| compound | case | theory | remark | molecular adsorption energy (negative if bound) [eV] |
|---|---|---|---|---|
| m-HfO2(-111) with surface chlorine in both bridging (6.9 nm⁻²) and terminal (2.3 nm⁻²) positions | Mo(CO)6 adsorbed, supercell area of 1.31 nm² | optB88-vdW//r2SCAN+rVV10 | not checked against measurements; includes the strain of a crowded layer | -0.58 |
| amorphous SiO2 surface with an OH density of 4.1 nm⁻² | dicarbonyl(methylcyclopentadienyl)(nitrosyl)molybdenum adsorbed on a full inhibitor layer of bis(dimethylamino)dimethylsilane (bound by SiMe2(NMe2)2 + H* → SiC4H12N* + C2H7N; 2.1 per nm²), supercell area of 1.45 nm² | ωB97M-V//r2SCAN+rVV10 | not checked against measurements; one patch of a glass that a learned potential made; the slab has a lower form | -0.85 |
| hydroxylated rutile SnO2(110) (4.7 terminal and 4.7 bridging OH per nm²) | HfCl4 adsorbed on a full inhibitor layer of (dimethylamino)trimethylsilane (bound by SiMe3(NMe2) + H* → SiC3H9* + C2H7N; 2.3 per nm²), supercell area of 1.29 nm² | HSE06-D3(BJ)//r2SCAN+rVV10 | not checked against measurements; sensitive to the slab's thickness | -0.42 |
| monoclinic ZrO2(-111), hydroxylated (4.5 bridging OH per nm²) | tetrakis(dimethylamido)zirconium adsorbed on a full inhibitor layer of aniline (bound by aniline + OH* → C6H6N* + H2O; 2.3 per nm²), supercell area of 1.33 nm² | rev-vdW-DF2//r2SCAN+rVV10 | not checked against measurements | -0.84 |
| (2×1)-reconstructed Si(100) with each dimer capped by one NH2 and one H (NH2 groups all on the same side of the row) | tetrakis(ethylmethylamido)hafnium adsorbed, supercell area of 1.18 nm² | optB88-vdW//r2SCAN+rVV10 | not checked against measurements; crowded by its periodic images | -1.21 |
| amorphous Si3N4 with 4.3 NH2 and 4.3 NH per nm² | Mo(CO)6 adsorbed on a full inhibitor layer of octylphosphonic acid (bound by OctPO3H2 + NH2* → PC8H18O3* + NH3; 4.3 per nm²), less one molecule per cell,, 1.16 nm² cell | HSE06-D3(BJ)//r2SCAN+rVV10 | not checked against measurements; one patch of a glass that a learned potential made; the reference layer relaxed to a lower form; the slab has a lower form | -0.53 |
| bare Mo(110) | MoF6 adsorbed on a full inhibitor layer of butanal (bound by butanal → C4H7O* + ½ H2; 5.9 per nm²), less one molecule per cell,, 1.54 nm² cell | r2SCAN+rVV10 | not checked against measurements; it binds more strongly between the inhibitors; the adsorbed precursor is ionized, so this holds only at about one per cell | -1.72 |
| bare W(110) | AlCl3 adsorbed on a full inhibitor layer of aniline (bound by aniline → C6H6N* + ½ H2; 2.7 per nm²), less one molecule per cell,, 1.48 nm² cell | rev-vdW-DF2//r2SCAN+rVV10 | not checked against measurements | -3.07 |
| clean cobalt (0001) surface | H2 adsorbed on a full inhibitor layer of 3-hexyne (bound by hexyne → C6H9* + ½ H2; 3.4 per nm²), supercell area of 1.47 nm² | r2SCAN+rVV10 | this method missed its lab check on layers' densities and losses | -0.05 |
| bare Cu(111) | H2O adsorbed on a full inhibitor layer of thiophene (bound by thiophene → C4H3S* + ½ H2; 4.7 per nm²), 1.48 nm² cell | rev-vdW-DF2//r2SCAN+rVV10 | r2SCAN+rVV10 missed its lab check on layers' densities and losses; includes a rearrangement of the surface; the reference surface relaxed to a lower form | -0.23 |
| bare TiN(100) | H2 adsorbed on a full inhibitor layer of trimethoxy(phenyl)silane (bound by SiPh(OMe)3 → SiC8H11O2* + CH3O*; 1.1 per nm²), 1.78 nm² cell | rev-vdW-DF2//r2SCAN+rVV10 | r2SCAN+rVV10 missed its lab check on layers' densities and losses | -0.13 |
| Si0.5Ge0.5(100)-(2×1), with one H on each dimer atom | GeCl4 adsorbed, 1.22 nm² cell | r2SCAN+rVV10 | not checked against measurements; one random arrangement of the alloy | -0.35 |
| bare amorphous Al2O3 surface | HfCl4 adsorbed on a full inhibitor layer of aniline (bound by aniline → C6H6N* + H*; 2.7 per nm²), less one molecule per cell,, supercell area of 1.11 nm² | rev-vdW-DF2//r2SCAN+rVV10 | not checked against measurements; one patch of a glass that a learned potential made | -1.55 |
| adsorbate-free (010) face of NiSi (Miller indices referred to the Pnma cell with b shortest) | MoO2Cl2 adsorbed on a full inhibitor layer of aniline (bound by aniline → C6H6N* + H*; 2.7 per nm²), less one molecule per cell,, supercell area of 1.13 nm² | optB88-vdW//r2SCAN+rVV10 | not checked against measurements; the slab has a lower form | -2.53 |
| 4H-SiC(0001) with 1 ML of H (one atop each surface Si) | MoCl5 adsorbed, supercell area of 0.98 nm² | rev-vdW-DF2//r2SCAN+rVV10 | not checked against measurements; on the hexagonally stacked one of this polytype's two terraces | -0.35 |
| model Ru native oxide: disordered RuO2 overlayer on Ru(0001), 3.8 OH per nm² | bis(ethylcyclopentadienyl)ruthenium adsorbed on a full inhibitor layer of bis(dimethylamino)dimethylsilane (bound by SiMe2(NMe2)2 + H* → SiC4H12N* + C2H7N; 1.9 per nm²), less one molecule per cell,, supercell area of 1.57 nm² | optB88-vdW//r2SCAN+rVV10 | not checked against measurements; its electronic state is in doubt; one patch of a glass that a learned potential made | -1.19 |
| clean ruthenium (0001) surface | bis(cyclopentadienyl)dimethylhafnium adsorbed on a full inhibitor layer of bis(dimethylamino)dimethylsilane (bound by SiMe2(NMe2)2 → SiC6H17N2* + ½ H2; 1.9 per nm²), less one molecule per cell,, supercell area of 1.57 nm² | rev-vdW-DF2//r2SCAN+rVV10 | not checked against measurements | -1.24 |
| clean distorted cubic-phase TaN(100) | acetic acid adsorbed, supercell area of 1.54 nm² | optB88-vdW//r2SCAN+rVV10 | not checked against measurements; a structure isn't fully relaxed; its electronic state is in doubt; the ideal slab's distortion is peculiar to this cell | -1.62 |
| amorphous Ta2O5 with 4.7 OH per nm² | dicarbonyl(methylcyclopentadienyl)(nitrosyl)molybdenum adsorbed, 1.27 nm² cell | HSE06-D3(BJ)//r2SCAN+rVV10 | not checked against measurements; one patch of a glass that a learned potential made; the slab has a lower form | -1.53 |
| AlN(0001), with NH2 on three in four of the top Al atoms and NH3 on the rest, carrying the product of Ru(dmbd)(CO)3 → Ru(dmbd)(CO)2* + CO | H2 adsorbed, supercell area of 1.00 nm² | ωB97M-V//r2SCAN+rVV10 | not checked against measurements; the polar slab has an unscreened field; the precursor's own reaction is doubtful | -0.09 |
| H-terminated Ge(100)-(2×1), one H per surface dimer atom | tricarbonyl(trimethylenemethane)ruthenium adsorbed, supercell area of 1.28 nm² | optB88-vdW//r2SCAN+rVV10 | not checked against measurements | -0.52 |
| (0001)-oriented wurtzite ZnO with a hydroxyl-terminated surface carrying 5.6 bridged OH groups/nm² | MoO2Cl2 adsorbed on a full inhibitor layer of aniline (bound by aniline + OH* → C6H6N* + H2O; 4.9 per nm²), supercell area of 1.44 nm² | rev-vdW-DF2//r2SCAN+rVV10 | not checked against measurements; the polar slab has an unscreened field | -0.30 |
| O-Mo(CO)3(cht·H)*-decorated amorphous TiO2 (4.1 OH per nm²), made by O-H* + Mo(cht)(CO)3 → O-Mo(CO)3(cht·H)* | H2 adsorbed, supercell area of 1.46 nm² | r2SCAN+rVV10 | not checked against measurements; one patch of a glass that a learned potential made | -0.13 |
| bare Pt(111) | H2O adsorbed on a full inhibitor layer of acetic acid (bound by AcOH → C2H3O2* + ½ H2; 7.2 per nm²), 1.67 nm² cell | rev-vdW-DF2//r2SCAN+rVV10 | r2SCAN+rVV10 missed its lab check on layers' densities and losses; includes a rearrangement of the surface | -0.51 |
| (3 OH + 1 H2O) per 4 top Ga atoms on GaN(0001) | Mo(CO)6 adsorbed, supercell area of 1.05 nm² | optB88-vdW//r2SCAN+rVV10 | not checked against measurements; the polar slab has an unscreened field; the slab has a lower form | -0.51 |
| bare β-Mo2N(001) | MoO2Cl2 adsorbed, 1.44 nm² cell | RPBE//r2SCAN+rVV10 | not checked against measurements; its electronic state is in doubt; r2SCAN+rVV10's magnetism here may be an artefact; the slab has a lower form | -3.26 |
| amorphous MoO3 with 4.1 OH per nm² (a model of molybdenum's native oxide) | bis(ethylcyclopentadienyl)ruthenium adsorbed on a full inhibitor layer of ethanol (bound by EtOH + OH* → C2H5O* + H2O; 3.4 per nm²), less one molecule per cell,, 1.46 nm² cell | optB88-vdW//r2SCAN+rVV10 | not checked against measurements; one patch of a glass that a learned potential made; the adsorbed precursor is ionized, so this holds only at about one per cell | -1.33 |
| CoSi2(111) terminating in a Si-Co-Si sandwich layer, without adsorbates | HfCl4 adsorbed on a full inhibitor layer of butanethiol (bound by BuSH → C4H9S* + H*; 3.6 per nm²), less one molecule per cell,, supercell area of 1.10 nm² | rev-vdW-DF2//r2SCAN+rVV10 | not checked against measurements | -0.57 |